Formula; Space group; Method; Shear modulus [GPa]; Young's modulus [GPa]
Ti3NbMn6Al2; P3m1; r2SCAN; 82; 185
RaMn2N2; P-3m1, no. 164; r2SCAN; 53; 133
BiNiO2F; Cc, no. 9; r2SCAN; 41; 107
Ho5Cr2O12; C2; r²SCAN+U; 81; 211
CrV7Si3BO16; R3m, no. 160; r2SCAN; 111; 285
PrTh3; Pm-3m, no. 221; r2SCAN; 32; 79
CaPtW3O12; R-3; r2SCAN; 16; 37
NaTlRhMo2O3(PO4)3; P2_1/m, no. 11; r²SCAN+U; 62; 160